DFT results

Formula	Symmetry	System	Functional	Result
NiSr₂As₃	#69	-	r2SCAN meta-GGA	ε″ (interband, 3 eV) 6.3; ε″ (interband, 5 eV) 6.0
Pd₂RhSb₆	#162	-	r2SCAN meta-GGA	avg. Bader vol. (Rh) 21.2 Å³; avg. Bader vol. (Pd) 19.4 Å³; avg. Bader vol. (Sb) 25.2 Å³
VZrO₄	#12	-	HSE06 hybrid DFT	maximum absolute local magnetic moment on V (atomic-sphere integration) 0.73 μ_B
CoCuOS	#11	-	r2SCAN meta-GGA	copper electric field gradient (Vzz) -6.68 ×10²¹ V/m²; Cu-site field-gradient asymmetry parameter 0.44; Cu quadrupolar coupling magnitude 35.6 MHz; highest ν_NQR(Cu) 18.4 MHz; cobalt electric field gradient (Vzz) 7.85 ×10²¹ V/m²; Co-site field-gradient asymmetry parameter 0.22
Ir₅MgSc₂B₂	#127	-	r2SCAN meta-GGA	mean atoms-in-molecules (AIM) charge on Sc 1.68 e; mean atoms-in-molecules (AIM) charge on Mg 1.61 e; mean atoms-in-molecules (AIM) charge on Ir -1.05 e; mean atoms-in-molecules (AIM) charge on B 0.14 e
MoWB₂	#109	-	r2SCAN meta-GGA	volume-specific absorption cross-section σ_abs/V of a small sphere in H₂O (400–700 nm) 13 μm²/μm³; volume-specific absorption cross-section σ_abs/V of a small sphere in H₂O (700–1350 nm) 3.6 μm²/μm³
SnAg₄	#87	-	r2SCAN meta-GGA	ε″ (interband, 0.5 eV) 51; ε″ (interband, 0.75 eV) 37; ε″ (interband, 1 eV) 34; ε″ (interband, 1.25 eV) 28; ε″ (interband, 1.5 eV) 23; ε″ (interband, 2 eV) 15
CrGaMgO₄	#91	-	HSE06 hybrid DFT	maximum absolute local magnetic moment on Cr (atomic-sphere integration) 2.48 μ_B
Ni13Cu3	Amm2	-	r2SCAN meta-GGA	avg. Bader vol. (Ni) 10.7 Å³; avg. Bader vol. (Cu) 10.6 Å³
Ga₂AgSr	#63	-	r2SCAN meta-GGA	reflectivity at 450 nm 56 %; reflectivity at 550 nm 59 %; reflectivity at 633 nm 62 %; reflectivity at 650 nm 63 %
Al₂MgB₂₈	#8	-	r2SCAN meta-GGA	stiffness coefficient c46 -31.5 GPa
ZnNaKCl₄	#11	-	r²SCAN+rVV10	energy above the ground-state hull 16 meV/atom; cohesive energy 3.18 eV/atom; ρ 2.51 g/cm^3
La2IrCu	Amm2	-	r2SCAN meta-GGA	N(EF) including spin-orbit coupling 0.81 per eV per atom; cohesive energy with SOC 4.99 eV/atom
Rb2Ag2SnTe4	Fmm2	119Sn Mössbauer spectrum	r²SCAN+rVV10	Sn isomer shift δ (vs. CaSnO₃ or SnO₂) 1.88 mm/s; Sn quadrupole splitting 0.08 mm/s; tin electric field gradient (Vzz) -0.89 ×10²¹ V/m²; Sn-site field-gradient asymmetry parameter 0.59
MnCuRbSe₂S	#11	-	r2SCAN meta-GGA	site-resolved magnetic moment (Cu) -0.10 μ_B; site-resolved magnetic moment (Mn) 3.40 μ_B; site-resolved magnetic moment (S) -0.08 μ_B
RuCrVGe	#216	-	r2SCAN meta-GGA	computed bandgap energy 0.00 eV
Y3Ni8Ga	R3m	-	r2SCAN meta-GGA	free-carrier plasma energy without interband screening 2.63 eV; lowest principal unscreened plasma frequency 2.37 eV; lowest plasmon energy 13.77 eV; Q_LSP (−ε′/ε″) at 633 nm 0.15; opaque-surface solar absorptance α_sol 40 %; luminous transmittance of a 10 nm thick film 23 %
OsPtSrO₆	#149	-	r2SCAN meta-GGA	enthalpy of formation -1.46 eV/atom
La₅NaS₈	#82	-	r2SCAN meta-GGA	computed V(∂Eg^dir/∂V) 1.35 eV; incompressibility K 67.3 GPa
Al₂Ni₁₅Ca₂	#166	-	r2SCAN meta-GGA	enthalpy of formation -0.16 eV/atom
In₄Rh₂Ti₅	#55	-	r2SCAN meta-GGA	enthalpy of formation -0.49 eV/atom
delafossite YbTlSe₂	-	-	r²SCAN+rVV10	Fermi-level density of states 0.66 per eV per atom
C₁₄H₁₃NO₅	#2	-	r²SCAN+rVV10	enthalpy of formation -0.29 eV/atom
KCr3O5	C2/m	-	r²SCAN+U	enthalpy of formation -2.29 eV/atom